{"formula": "C4H4O5N", "sg": "P-1", "xc": "r2SCAN+rVV10", "bulk modulus B_0 [GPa]": 23}